[DFT (r2SCAN)] UCo [I213], Ni substituting for Co, 1 in 16: substitution energy = -0.03 eV
[DFT-PBEsol] rhombohedral AgCl (silver chloride) [R3m], (11-20) slab, thickness t = 8.4 Å: mean nearest-neighbor separation = 2.469 Å, film thickness measured between the outermost atomic centers = 6.745 Å, shortest interatomic contact = 2.414 Å